Simulation summary

transition-state theory on optB88-vdW//r2SCAN+rVV10 run on hydroxylated monoclinic ZrO2(-111) facet bearing 4.5 bridging OH groups per square nanometer, MoCl5 adsorbed on a full inhibitor layer of bis(dimethylamino)dimethylsilane (bound by SiMe2(NMe2)2 + H* → SiC4H12N* + C2H7N; 2.3 per nm²), A = 1.33 nm², P = 10 Pa (remark: not checked against measurements; the reference layer relaxed to a lower form; with estimated vibrations) finished: log10 of the equilibrium fractional coverage by the intact molecule, ignoring reactions (400 °C) = -9.3